monoclinic As1 Co2 S2 Sb1 (P21) by HISS -> cell volume per atom 15 Å³ per atom